| Formula | Case | Theory | Remark | q(E$_{F}$ = E$_{VBM}$), a-InGa$_{3}$Zn$_{2}$O$_{8}$ [e] | Defect charge state with the Fermi level at the conduction band edge of amorphous InGa$_{3}$Zn$_{2}$O$_{8}$ [e] |
|---|---|---|---|---|---|
| N on O's site near the interface of amorphous HfO2 on amorphous InGa3Zn2O8 | 2.3 Å into the amorphous InGa3Zn2O8 from interface 1, at a site bonded to 2 Ga + 1 In | HSE06 hybrid DFT | one site in one model; shallow levels aren't counted; includes a wider rearrangement of the stack; a more oxidized form may be more stable; its depth differs with its charge | 5 | -1 |
| interstitial Cl atom in the vicinity of the a-Al$_{2}$O$_{3}$/a-InGa$_{3}$Zn$_{2}$O$_{8}$ interface | 1.3 Å into the amorphous InGa3Zn2O8 from interface 2, bonded to 1 Ga + 1 In + 1 Zn at charge +1, bonded to 1 Ga + 1 Zn at charge -1 | HSE06 hybrid DFT | one site in one model; shallow levels aren't counted; includes a wider rearrangement of the stack; the defect moves or rebonds away from this site | 1 | -1 |